First-principles data

Crystal & Case & Theory & Rhenium Bader net charge at a total defect charge of +4 [e] & Rhenium Bader net charge at a total defect charge of +3 [e] & Rhenium Bader net charge at a total defect charge of +2 [e] & Rhenium Bader net charge at a total defect charge of +1 [e] & Rhenium Bader net charge at a total defect charge of 0 [e] & Rhenium Bader net charge at a total defect charge of -1 [e] \\
\hline
bixbyite scandium sesquioxide & Re-for-Sc substitution (Re$_{Sc}$), at the 8a Wyckoff position with 6 O nearest neighbours, average distance 2.12 Å & DFT-r2SCAN & 3.14 & 2.88 & 2.58 & 2.24 & 1.79 & 1.39 \\